Computed values

monoclinic PbAcO2F (#11) / r2SCAN shifted to the HSE06 gap / refractive index in the long-wavelength limit: 1.93 / electronic dielectric constant: 3.72 / optical constant n at 589 nm: 1.99 / birefringence in the long-wavelength limit: 0.070 / birefringence at 589 nm: 0.074 / constringence: 22
monoclinic Rb2KNpCl8 (#10) / r2SCAN+rVV10 shifted to the HSE06 gap / refractive index in the long-wavelength limit: 1.67 / electronic dielectric constant: 2.77 / optical constant n at 589 nm: 1.71 / birefringence in the long-wavelength limit: 0.118 / birefringence at 589 nm: 0.146 / photon energy hν at the 1 per micron onset of direct absorption: 2.99 eV
monoclinic RbFeNbS3 (#11) / r2SCAN shifted to the HSE06 gap / refractive index in the long-wavelength limit: 3.37 / electronic dielectric constant: 11.4 / optical constant n at 589 nm: 2.87 / birefringence in the long-wavelength limit: 1.356 / birefringence at 589 nm: 0.168 / photon energy hν at the 1 per micron onset of direct absorption: 0.77 eV
trigonal W2MoTe2Se4 (#156) / r2SCAN shifted to the HSE06 gap + spin-orbit coupling / refractive index in the long-wavelength limit: 3.63 / electronic dielectric constant: 13.2 / optical constant n at 589 nm: 4.23 / birefringence in the long-wavelength limit: 0.822 / birefringence at 589 nm: 1.192 / photon energy hν at the 1 per micron onset of direct absorption: 1.32 eV
orthorhombic CaIn2S4 (#66) / r2SCAN shifted to the HSE06 gap / refractive index in the long-wavelength limit: 2.37 / electronic dielectric constant: 5.63 / optical constant n at 589 nm: 2.51 / birefringence in the long-wavelength limit: 0.208 / birefringence at 589 nm: 0.245 / constringence: 13
monoclinic PbIn2I8 (#12) / r2SCAN+rVV10 shifted to the HSE06 gap / refractive index in the long-wavelength limit: 2.17 / electronic dielectric constant: 4.71 / optical constant n at 589 nm: 2.30 / birefringence in the long-wavelength limit: 0.101 / birefringence at 589 nm: 0.124 / photon energy hν at the 1 per micron onset of direct absorption: 2.80 eV
CaY2Si2S8 (Cc) / r2SCAN shifted to the HSE06 gap / refractive index in the long-wavelength limit: 2.30 / electronic dielectric constant: 5.29 / optical constant n at 589 nm: 2.39 / birefringence in the long-wavelength limit: 0.048 / birefringence at 589 nm: 0.051 / constringence: 19
triclinic C13H10N2O8 (#2) / r2SCAN+rVV10 shifted to the HSE06 gap / refractive index in the long-wavelength limit: 1.77 / electronic dielectric constant: 3.13 / optical constant n at 589 nm: 1.82 / birefringence in the long-wavelength limit: 0.308 / birefringence at 589 nm: 0.351 / constringence: 21
Cs3Tm3PuS8 (R-3m) / r2SCAN+rVV10 shifted to the HSE06 gap / refractive index in the long-wavelength limit: 2.16 / electronic dielectric constant: 4.66 / optical constant n at 589 nm: 2.39 / birefringence in the long-wavelength limit: 0.161 / birefringence at 589 nm: 0.371 / photon energy hν at the 1 per micron onset of direct absorption: 2.13 eV
triclinic Zr9VO20 (#1) / r2SCAN+U shifted to the HSE06 gap / refractive index in the long-wavelength limit: 2.10 / electronic dielectric constant: 4.42 / optical constant n at 589 nm: 2.14 / birefringence in the long-wavelength limit: 0.107 / birefringence at 589 nm: 0.115 / constringence: 39
monoclinic CdIn2Cl2F2 (#12) / r2SCAN+rVV10 shifted to the HSE06 gap / refractive index in the long-wavelength limit: 2.08 / electronic dielectric constant: 4.32 / optical constant n at 589 nm: 2.21 / birefringence in the long-wavelength limit: 0.173 / birefringence at 589 nm: 0.254 / constringence: 10
LiNd5S8 (I-4) / r2SCAN shifted to the HSE06 gap / refractive index in the long-wavelength limit: 2.64 / electronic dielectric constant: 6.98 / optical constant n at 589 nm: 2.83 / birefringence in the long-wavelength limit: 0.029 / birefringence at 589 nm: 0.030 / photon energy hν at the 1 per micron onset of direct absorption: 2.98 eV